First-principles data

* TbPd2Si (space group Pnma): DFT-r2SCAN unscreened plasma energy of free electrons 2.42 eV, least unscreened plasma energy over polarisations 1.87 eV, lowest plasmon 15.06 eV, sunlight absorbed by an opaque piece 46 %, daylight through a 10 nm film 24 %, width of hyperbolic range 0.00 eV